Calculated properties

silicon diffusion along the (10-12)[1-210] symmetric tilt grain boundary in hexagonal close-packed ruthenium
functional: RPBE
remark: the same calculation in r2SCAN missed its lab check
activation energy for diffusion along [1-210] (including any defect formation energy): 3.19 eV
activation energy for diffusion along [10-1-1] (including any defect formation energy): 3.71 eV

gallium diffusion along the Σ5 (310)[001] symmetric tilt grain boundary in fcc rhodium
functional: RPBE
remark: the same calculation in r2SCAN missed its lab check
activation energy for diffusion along [1-30] (including any defect formation energy): 1.42 eV